We ran RPA@PBEsol on VCrRu2 in P4/mmm, No. 123 (remark: doubtful: it includes the strain energy of another functional's geometry) and found that its mixing enthalpy with respect to Pm-3m VRu and Pm-3m CrRu is -38.75 meV per atom.